Q: What does rigid-ion Morse (force field) give for Sn₃GeO₈ (C2/m, monoclinic) ((001)-plane biaxial strain: -1.5%)?
A: The cell volume per atom is 11.1 Å^3/atom.

Q: What does r²SCAN give for Ni₄GeSi₃ (Pm, monoclinic) ((001)-plane biaxial strain: +2%)?
A: The N(E) within ~0.2 eV of E_F is 0.257 states/eV per atom.

Q: What does r²SCAN give for an isolated sheet of InBCO?
A: The calculated minimum direct band gap is 1.065 eV.

Task: estimate the GGA-PBE result for FeNiN (P4/mmm).
Answer: N(E) within ~0.2 eV of E_F 0.743 states/eV per atom, mean Fermi speed 2.663 10⁵ m/s, spin polarisation near the Fermi level -12.26 % and highest spin moment of any atom 2.253 μB

Q: What does MACE-MPA-0 (machine-learned potential) give for K₂CaTiO₄ (Pmm2, orthorhombic)?
A: The cell volume per atom is 14.6 Å^3/atom.

Task: estimate the GGA-PBEsol result for Si₄GeC₂Sn (Pm, monoclinic) ((100)-plane biaxial strain: +3%).
Answer: longest center-to-vertex distance in the Sn coordination polyhedron 2.227 angstrom

Q: What does rev-vdW-DF2 give for rock-salt titanium nitride?
A: The bulk modulus B_0 is 288 GPa.
Experiment gives it a bulk modulus of 318 GPa (rock-salt).

Task: estimate the GGA-PBEsol result for BaSnZr₂O₆ (P4/mmm, tetragonal) (pressure: 2 GPa).
Answer: volume strain ε_V -1.163 %